Compound, Symmetry, Case, Functional, Result
zinc-blende InP, -, "Al interstitial, charge +3", DFT (PBEsol), d(Al–P) for the 4 closest P atoms 2.45 angstrom; stretching force constant between aluminum and each of its 4 nearest phosphorus atoms 3.3 eV/Å²; d(Al–In) for the 6 closest In atoms 3.15 angstrom; stretching force constant between aluminum and each of its 6 nearest indium atoms 1.9 eV/Å²
zinc-blende GaP, -, "Al atom occupying a Ga lattice site, neutral", r2SCAN meta-GGA, d(Al–P) for the 4 closest P atoms 2.36 angstrom; stretching force constant between aluminum and each of its 4 nearest phosphorus atoms 6.8 eV/Å²
zinc-blende AlP, F-43m, -, HSE06 hybrid DFT, d(Al–P) for the 4 closest P atoms 2.37 angstrom; stretching force constant between aluminum and each of its 4 nearest phosphorus atoms 6.5 eV/Å²